Calculated properties

With AM05, we obtain for yavapaiite-type SrGeP2O8 (space group C2/m, #12) (remark: doubtful: it includes the strain energy of another functional's geometry) a formation energy of -2.34 eV per atom.